DFT results

According to rev-vdW-DF2, the band of the Hf-O stretch of OH bonded to two Hf (mixed with the antisymmetric W-F stretch of F bonded to Hf and W; antisymmetric Hf-O stretch of O bonded to three Hf and W; the lower in wavenumber of 2 such; one mode per cell) at the reacting site after the step O-H* + WF6 → O-WF5* + HF on hydroxylated monoclinic HfO2(-111) slab carrying 2.3 bridging and 2.3 terminal OH groups per square nanometer (1.3 nm² supercell) (remark: other bonds also changed, which the equation doesn't show; the product may have lower forms) has a mean length of the stretching bonds of 2.152 Å.

According to rev-vdW-DF2, the band of the O-H stretch of weakly hydrogen-bonded OH bonded to Si (one mode per cell) at the reacting site before the step Hf-O-H* + SiMe3(NMe2) → Hf-O-SiMe3* + HNMe2 (earlier: HfCl4 binds at O-H and loses Cl as HCl, then H2O replaces the grafted group's Cl with OH, releasing HCl (three times)) on hydroxylated (101) face of α-cristobalite SiO2 with 4.9 OH nm⁻² present as single silanols (1.6 nm² supercell) has a mean length of the stretching bonds of 0.981 Å.

According to rev-vdW-DF2, the band of the C-H stretch of CH3 bonded to N (the higher in wavenumber of 2 such; one mode per cell) at the reacting site after the step SiMe3(NMe2) → SiMe3* + NMe2* on bare monoclinic ZrO2(-111) (1.3 nm² cell) (remark: the product may have lower forms) has a mean length of the stretching bonds of 1.104 Å.

According to r²SCAN+rVV10, the band of the Si-O stretch of OH bonded to Hf and Si (2 modes per cell) at the reacting site after the step O-H* + HfCl4 → O-HfCl3* + HCl on Si(111), with one OH on each top Si atom (1.2 nm² cell) (remark: an idealized termination; the product may have lower forms) has a mean length of the stretching bonds of 1.725 Å and a Cartesian force constant between the bond's two atoms (along the bond) of 15.8 eV/Å².

According to r²SCAN+rVV10, the band of the symmetric N-H stretch of weakly hydrogen-bonded NH2 bonded to Si (one mode per cell) at the reacting site before the step N-H* + SiHCl3 → N-SiHCl2* + HCl on β-Si3N4(0001) with 6.0 NH2 and 6.0 NH per nm² (1.5 nm² cell) has a mean length of the stretching bonds of 1.011 Å, a Cartesian force constant between the bond's two atoms (along the bond) of 41.9 eV/Å² and a hydrogen-bond length from H to N of 2.24 Å.

According to DFT-PBEsol, the band of the antisymmetric C-H stretch of CH3 bonded to Mo and Si (2 modes per cell) at the reacting site before the step Cl* + SiMe3* → SiMe3Cl (earlier: SiMe3Cl dissociates at its bond to Cl) on bare Mo(110) (1.1 nm² cell) has a mean length of the stretching bonds of 1.103 Å.

At the rev-vdW-DF2 level, the band of the O-C stretch of CH3 bonded to O (one mode per cell) at the reacting site before the step OMe* + H* → MeOH (earlier: MeOH dissociates at a bond to H) on bare (111)-oriented Ir (1.0 nm² supercell) shows a mean length of the stretching bonds of 1.400 Å.

At the r²SCAN+rVV10 level, the band of the C-O stretch of CO bonded to Ru (the higher in wavenumber of 2 such; one mode per cell) at the reacting site after the step Ru(dmbd)(CO)3 → Ru(dmbd)(CO)2* + CO (dmbd = 2,3-dimethylbutadiene) on surface-hydroxylated α-Al2O3(0001) with bridge-bonded OH at an areal density of 15.3 nm⁻² (1.4 nm² supercell) (remark: the product may have lower forms) shows a mean length of the stretching bonds of 1.158 Å and a Cartesian force constant between the bond's two atoms (along the bond) of 95.1 eV/Å².

According to DFT-PBEsol, the band of the C-O stretch of O bonded to C and two W (one mode per cell) at the reacting site after the step Ru(dmbd)(CO)3 → Ru(dmbd)(CO)2* + CO* (dmbd = 2,3-dimethylbutadiene) on bare (110)-oriented W (1.1 nm² supercell) (remark: the product may have lower forms) has a mean length of the stretching bonds of 1.374 Å.

At the rev-vdW-DF2 level, the band of the symmetric Sn-C stretch of CH3 bonded to Sn (one mode per cell) at the reacting site after the step O-SnMe3* + H2O → O-SnMe2(OH)* + CH4 (earlier: SnMe4 binds at O-H and loses Me as CH4) on amorphous InGaZnO4 with 6.9 OH/nm² (1.2 nm² supercell) (remark: one small patch, and a learned potential made the glass; the product may have lower forms) shows a mean length of the stretching bonds of 2.144 Å.

At the r²SCAN+rVV10 level, the band of the symmetric C-H stretch of CH3 bonded to three Ru (one mode per cell) at the reacting site after the step SiMe3* → SiMe2* + Me* (earlier: SiMe3(NMe2) dissociates at its bond to NMe2) on bare Ru(0001) (1.0 nm² cell) (remark: the product may have lower forms) shows a mean length of the stretching bonds of 1.115 Å and a Cartesian force constant between the bond's two atoms (along the bond) of 24.9 eV/Å².

At the rev-vdW-DF2 level, the band of the Mo-O stretch of O bonded to Ge and Mo (one mode per cell) at the reacting site after the step MoO2Cl2 → MoO2Cl* + Cl* on clean Ge(100)-p(2×2) with buckled dimers (1.3 nm² supercell) (remark: the product may have lower forms) shows a mean length of the stretching bonds of 1.844 Å.